Q: What does r2SCAN + dilute-defect thermodynamics give for one extra Hf atom in Al3Hf (I4/mmm) (having taken the site of one Al, which it pushed off, D022 structure) (remark: not checked against measurements; may not be converged with the cell's size)?
A: The effective E_f of the defect in stoichiometric material at low T is 1.99 eV.

Task: estimate the rev-vdW-DF2 result for an ordered monolayer of the alcohol C18H38O (R-OH → RO* + ½ H2, R = octadecyl) on clean Al(111) (4.15 molecules per nm², 2 per cell) (remark: this kind of calculation missed its lab check).
Answer: film thickness from the topmost atom of the uncoated substrate to the topmost atom of the monolayer, ignoring hydrogen 18.8 Å